Simulation summary

DD-r²SCAN run on zinc-blende GaAs (space group F-43m), Se on As's site, in its lowest form at each charge finished: triply degenerate eigenvalue of the elastic dipole tensor (q = +1, EF = Ev, > 0 for dilatation of the crystal) = 1.9 eV